First-principles data

Crystal	Symmetry	Case	Method	Remark	Volume per atom [Å³/atom]
ordered Ba₀.₅Sr₀.₅Al₂S₂Se₂	C222, no. 21	at 2 GPa	PBEsol+D3	-	23.8
Pt5InGa	P4/mmm	-	PET-MAD-S 1.6 (machine-learned potential)	-	16.4
SrPb2Bi	P4/mmm	-0.8% biaxial strain in the (110) plane	r²SCAN	-	31.5
NaZr₂BiTe₂	R-3m, no. 166	at 4.5 GPa	DFT-LDA	-	24.8
ordered Ba₀.₅Sr₀.₅PbBr₄	P-1, no. 2	-	r²SCAN+rVV10	-	37.0
Hg2STe	P3m1	-	optB88-vdW	-	32.2
CdSbBr	P2₁/m, no. 11	-	PET-OMAD-S+D3(BJ) (machine-learned potential)	doubtful: this method may have relaxed the cell to another structure than the given one	28.8
PtNiCuAl₃	P3m1, no. 156	-	HSE	-	13.1
ordered Cd₀.₅Hg₀.₅Se₀.₂₅S₀.₅Te₀.₂₅	Pm, no. 6	+1% uniaxial strain along [010]	Hartree-Fock	-	31.2
ordered Ga₀.₅Al₀.₅N	P-4m2, no. 115	-0.8% biaxial strain in the (001) plane	PET-OMat-S (machine-learned potential)	-	11.1
Hf₄AlP	I422, no. 97	-	GGA-PBEsol	-	18.3
Ni₅Ge	Cmmm, no. 65	-	HSE	doubtful	11.3